Formula & System & Theory & Remark & Result \\
\hline
a free-standing (110) film of 2 cation layers cut from tetragonal (P42/nmc) HfO2 & indexed on a 3.6 × 3.6 × 5.2 Å cell, in-plane lattice relaxed, with areas as cut, bare, held to its symmetry & r²SCAN+rVV10 & not checked against measurements; the film left that phase as it relaxed, and what it became depends on the search & average bond length d_avg of surface O coordinated to 4 metal atoms 2.36 Å; average Bader charge on surface O atoms bonded to 4 cations -1.38 e \\
free-standing Hf0.5Zr0.5O2 slab (parent phase: polar orthorhombic Pca21, orientation: (001), cation layers: 6) & 1×2 slab, polar along c, layer-by-layer Hf/Zr ordering, each 53 Å² cell carrying 3 added F⁻ on its positive face and 3 F in place of O on its negative face & r²SCAN+rVV10 & not checked against measurements; it may have no barrier to the lower form; only metastable & average bond length d_avg of O coordinated to 4 metal atoms at the surface with positive polarization charge 2.21 Å; average net atomic charge (Bader) of oxygen with 4 cation neighbors at the polarization's positive face -1.35 e \\